r²SCAN on r²SCAN+rVV10 geometries gives a C atom (in C2H5S; bonded to 3 H and C) of reacted EtSH (split into C2H5S (on Si) and H (on C)) on adsorbate-free 4H-SiC(11-20) surface (surface coverage 0.93 nm⁻²) (remark: other products may be lower) a Bader charge of C (ground state) of 0.14 e, a Bader charge of C (with the core hole, counting its charge) of -1.10 e and an adsorbate's gain of Bader electrons with the core hole (which overstates the charge transfer) of 0.17. r²SCAN on r²SCAN+rVV10 geometries gives a C atom (bonded to 3 H and C; one of 6 alike) of intact adsorbed SiH2(NHtBu)2 on bare cubic TaN(100), distorted (coverage 0.65 per nm²) (remark: the thin slab distorts; the surface is metastable, as it has a lower form; the hole is probably overscreened in this small cell) a Bader charge of C (with the core hole, counting its charge) of -1.11 e and an adsorbate's gain of Bader electrons with the core hole (which overstates the charge transfer) of 0.54.